Simulation summary

DFT-r2SCAN gives the neutral V_Zn defect in intermetallic MgSc2Zn (P4mm, no. 99) (32-atom cell) an average outward displacement of the defect's nearest neighbors of -0.004 angstrom and a max. displacement of host atoms of 0.073 angstrom.
PET-OMat-S (machine-learned potential) predicts that In3NAsSb (Cm, no. 8) has a minimum optical phonon frequency ω_min at the Γ point (imaginary modes negative) of 41.63 1/cm.